DFT-r2SCAN predicts that Na₃SnO₃(NH₂) (#2) has a formation energy from the elements of -1.21 eV atom⁻¹.
DFT-r2SCAN gives Cr2GaC MAX phase (P63/mmc) (no spin) a shear modulus μ of 136 GPa and a Young's modulus of elasticity of 333 GPa.
DFT-r2SCAN gives the (0 2 1) Ti₆MoRh₅ surface (#65) a surface energy γ of 2.22 J m-2.
DFT-HSE06 gives delafossite cuprous aluminate (#166) a calculated min. direct gap of 3.97 eV.